DFT results

## Ti3Cu4Ge2 (P-62m), (10-10) surface, 10.6 Å film
MACE-MPA-0 (machine-learned potential) results
γ_surf: 1.8 J/m2

## hexagonal RaO (radium oxide) (P63/mmc), (11-20) face, 11.6-Å-thick slab
PET-MAD-S 1.6 (machine-learned potential) results
remark: doubtful
γ_surf: 0.1 J/m2

## Cs2PbF6 (P-3m1), (11-20) surface, 6.4 Å film
PET-MAD-S 1.6+D3(BJ) (machine-learned potential) results
γ_surf: 0.4 J/m2

## ScZrN2 (R-3m), (11-20) surface, 9.6 Å film
HSE results
remark: doubtful: it includes the strain energy of another functional's geometry
γ_surf: 3.0 J/m2

## tetragonal Ti2CoZn(1 1 0) slab (P4/mmm), 4.2-Å-thick slab
r2SCAN+rVV10 results
γ_surf: 2.1 J/m2

## tetragonal YCuOSe(1 0 0) slab (P4/nmm), 9.6-Å-thick slab
GGA-PBEsol results
γ_surf: 1.0 J/m2

## orthorhombic CdHgTe2(0 0 1) slab (Pnma), 12.1-Å-thick slab
GGA-PBEsol results
γ_surf: 0.3 J/m2

## Al2PSb (I-42d), (110) surface, 4.1 Å film
HSE results
γ_surf: 0.6 J/m2